Calculated properties

Q: What does DFT-r2SCAN give for Zn2SeS (P-4m2) (2 + 2 superlattice)?
A: The density is 4.756 g/cc, the average nearest-neighbor distance ⟨dNN⟩ is 2.383 Å, the unit cell dimension a is 3.911 Å, the length of lattice vector c is 11.04 Å, the mean S–neighbor distance (4 nearest neighbors) is 2.351 Å and the mean Se–neighbor distance (4 nearest neighbors) is 2.437 Å.